Computed values

[r2SCAN+rVV10] LaAlSiS₅ (No. 9): density = 3.45 g/cm³, energy above competing phases = 36 meV/atom, cohesive energy = 4.99 eV/atom
[DFT-r2SCAN] BiMoO4 (C2/c): bulk modulus = 100 GPa
[r2SCAN+U] rock-salt ZnO (No. 225): density = 6.96 g/cm³; vs measured: density 6.91 g/cm³ (rock salt)
[DFT-r2SCAN] SrInO2(NO2) (P-1): computed band gap = 2.25 eV